Simulation summary

Q: What does r²SCAN give for monoclinic ZnMgSe2 [Cm, #8] (-0.8% biaxial strain in the (100) plane)?
A: The harmonic average of the effective mass of holes over crystal directions is 0.458 mₑ, the energy relative to the unstrained structure is 0.941 meV/atom and the mean in-plane normal stress in the tension-positive convention is -0.725 GPa.